Simulation summary

Compound	Symmetry	System	Functional	Remark	Result
bare a-Al2O3 surface	-	C atom (in C2H3O2; bonded to 3 H and C) of reacted acetic acid (split into C2H3O2 (on Al) and H (on O)), coverage 0.90 per nm²	HSE06 ΔSCF on r²SCAN+rVV10 geometries	not checked against measurements; one small patch, and a learned potential made the glass; other products may be lower	C 1s core-level shift with respect to C bound to 3 H and another C in gaseous AcOH -0.52 eV
α-quartz silica	P3_221	substitutional Ge impurity at the Si site adjacent to a Cu interstitial (Ge_Si–Cu_i), charge 0, spin 1/2, about C1 symmetry, nucleus: O with 2 Si at 1.65 to 1.66 Å and 1 Cu at 1.98 Å, 1.98 Å from the atom with the most spin	PBEsol on HSE06 geometries	this charge is never the stable one; the sign means little, as η is near 1	¹⁷O quadrupole coupling constant 4.71 MHz
gas-phase dissociative ionization e⁻ + Ni(Me-amd)2 → Ni(Me-amd) + Me-amd⁺ (rearranged) + 2 e⁻	-	Me-amd: N,N'-dimethylacetamidinato	B2GP-PLYP-D3(BJ)//ωB97X-D3(BJ)	not checked against measurements	0 K thermochemical limit for the reaction 11.49 eV
gas-phase dissociative ionization e⁻ + SbCl2(OtBu) → SbCl(OtBu) + Cl⁺ + 2 e⁻	-	-	CCSD(T)//ωB97X-D3(BJ)	not checked against measurements	0 K thermochemical limit for the reaction 16.41 eV
bond-breaking step RuCl4* → RuCl3* + chlorine adatom on ruthenium (0001) with a preadsorbed NH density of 7.9 nm⁻²	-	1.02 nm² cell	optB88-vdW//rev-vdW-DF2	the same calculation in rev-vdW-DF2 missed its lab check on clean surfaces' barriers; no saddle, and the path may rise further	barrier along the proposed path, relative to the adsorbed reactant 0.28 eV; apparent barrier along the proposed path, referenced to the gas-phase reactant -4.39 eV
Zn at the Σ5 (310)[001] symmetric tilt grain boundary in fcc Al	-	substituting for Al, 0.99 solute atoms per nm²	r²SCAN + Landauer transport	this method missed its lab check on pure metals' clean boundaries; may not be converged	ΔγGB (specific resistance change from the clean GB) 0.010 fΩ m²; area-normalized resistance 0.355 fΩ m²; electron reflection coefficient R (mean) 33.8 %; specific Landauer conductance (per unit area) 0.9513 ×10¹⁵ S/m²
Ru substituting for Si at the (011) twin boundary in MnP-type NiSi	-	1.51 solute atoms per nm²	RPBE	not checked against measurements	E_seg at the most stable site vs. the same site type in bulk NiSi (negative if bound) -0.16 eV
amorphous In-Ga oxide (In:Ga = 1:5)	-	Ga atom (with a share of the trapped electrons; neighbours O at 1.88, 1.92 and 1.97 Å; nearest metal In at 2.64 Å; 1.49 Å from the defect) at an O vacancy (charge 0; the missing O was bonded to 1 In and 2 Ga; nearest metals In at 1.4 Å, Ga at 1.5 Å, Ga at 2.5 Å, In at 3.4 Å and Ga at 3.6 Å)	LAK on r²SCAN geometries	such values missed their lab check; a learned potential made the glass	C_Q (e²qQ/h) of ⁷¹Ga -14.7 MHz; asymmetry parameter of the nuclear quadrupole interaction 0.38
ionization of [Cd(C2H8N2)(H2O)4]²⁺ in water to H⁺ and the conjugate base [Cd(C2H8N2)(OH)(H2O)3]⁺	-	ligand, in any protonation state: ethylenediamine	PBE0-D3(BJ)/SMD//B3LYP-D4 with 12 explicit outer waters	the same calculation in ωB97M-V/SMD missed its lab check; the method's mean absolute error on like measurements is 2.2 log units	ionisation constant pKa at 25 °C 7.1
bare rutile SnO2(110)	-	ordered monolayer of the phosphonic acid C12H24F3O3P (R-PO(OH)2 → RPO3H* + H*, R = 12,12,12-trifluorododecyl, H* on a surface anion), 2.33 molecules per nm², 1 per cell	rev-vdW-DF2	not checked against measurements; sensitive to the slab's thickness; protons moved, so the layer isn't quite the equation's product	per-molecule reaction energy ΔEr (from the uncoated surface and gaseous reactant, ΔEr < 0 favorable) -4.60 eV; reaction energy per unit area relative to the uncoated surface and gas-phase molecules (negative = favorable) -10.7 eV/nm²
GaAl3P4	P-43m	Na on Al's site, an ordered alloy	DD-RSH-CAM	-	(-1/-2) CTL above the VBM 1.20 eV; (-1/-2) CTL below the CBM 1.26 eV
reaction MoH2(Cp)* → MoH2* + (Cp)* on Si-terminated Mo5Si3(110)	-	-	r²SCAN+rVV10//rev-vdW-DF2	this method puts whole depositions too far uphill	reaction energy for separately adsorbed reactants and products 2.28 eV
clean Cu2O(111)	-	C atom (in C13H17HfO; bonded to 3 H and C; one of 2 alike) of reacted Hf(MeCp)2Me(OMe) (split into C13H17HfO (on O) and CH3 (on Cu)), coverage 0.81 per nm²	r²SCAN ΔSCF on r²SCAN+rVV10 geometries	its lab check passed, but had no case like this; another termination may be more stable; the surface is metastable, as it has a lower form; includes a rearrangement of the slab; other products may be lower	C 1s BE (vs. E_vac of the adsorbate-free surface, one-point calibration to experiment) 290.16 eV
fluorine incorporated in place of oxygen in the amorphous In2O3 network	-	at an O site originally bonded to In at 2.07 Å, In at 2.08 Å, In at 2.14 Å	HSE06 (relaxed in HSE06)	a learned potential made the glass; not checked against measurements; one site in one model	Fermi level, counted upwards from the conduction band minimum, at which the ion takes two electrons and parts into a neutral O vacancy and a distant ion (charge +1) 0.89 eV
the reaction CH3OH* → CH3O* + H* on Rh(211) precovered with 1.7 acac per nm²	-	1.78 nm² cell, acac: acetylacetonate	rev-vdW-DF2	this method missed its lab check on clean surfaces' barriers; the barrier may be too high, as the path starts above the reactants' lowest state	energy barrier for the surface reaction from the adsorbed initial state 0.84 eV; reverse barrier referenced to the products adsorbed separately 1.11 eV
the reaction CH3CHCH3* → CH3CCH3* + H* on Al/Cu-terminated θ-CuAl2(101)	-	-	rev-vdW-DF2	this method missed its lab check	energy barrier for the surface reaction from the adsorbed initial state 1.26 eV